| Compound | Space group | System | Theory | Result | observed |
|---|---|---|---|---|---|
| BiSI | Pnma | - | PBE | computed largest E_g near the Fermi energy 1.869 eV; computed gap between the highest occupied and lowest unoccupied levels 1.869 eV | optical gap 1.58 eV (light polarised E perpendicular to c) |
| Al₃BN₄ | P-43m | - | PW91 | average volume per atom 9.4 A^3/atom | - |
| ClCr₂N(11-20) surface | P3m1 | 9.4 Å film | PET-OMat-S (machine-learned potential) | surface energy per unit area 0.60 J/m² | - |
| orthorhombic ITl | - | 2D form, 3 layers | LDA | ionization potential (IP) 5.25 eV | ITl (Cmcm): ionisation energy 5.6 eV (p-type) |